## (101) tetragonal Sr$_{2}$CoN$_{2}$ surface (I4/mmm, #139), Sr-terminated, with N beneath
DFT-r2SCAN results
surface energy: 1.14 J/m²

## (001) spinel ZnMn$_{2}$O$_{4}$ surface, terminated by half a layer of Zn, with Mn$_{2}$O$_{4}$ beneath
r2SCAN+U results
surface energy: 0.97 J/m²

## Sr3MnN3 (P63/m), (0001) surface, ending in Sr3MnN3 over Sr3MnN3
DFT-r2SCAN results
surface energy: 0.67 J/m²

## (100) tetragonal HfTiN$_{2}$ surface (P4/mmm, #123), terminated by half a layer of HfN, with TiN beneath
DFT-r2SCAN results
surface energy: 2.18 J/m²

## (0001) rhombohedral Ca$_{3}$GeN$_{3}$ surface (R$\bar{3}$, #148), terminated by 3 Ca, with GeN$_{3}$ beneath
DFT-r2SCAN results
surface energy: 1.01 J/m²

## (100) tetragonal CuPS$_{3}$ surface (P4$_{2}$/mnm, #136), terminated by 2 S, with S beneath
DFT-r2SCAN results
surface energy: 0.18 J/m²

## (10$\bar{1}$1) rhombohedral Fe$_{7}$Co surface (R$\bar{3}$m, #166), terminated by half a layer of Fe, with Fe, Fe, Fe and Co beneath
DFT-r2SCAN results
surface energy: 2.69 J/m²

## (11$\bar{2}$0) hexagonal Nd$_{3}$FeGaSe$_{7}$ surface (P6$_{3}$, #173), Nd-terminated, with Nd and Se beneath
DFT-r2SCAN results
surface energy: 0.69 J/m²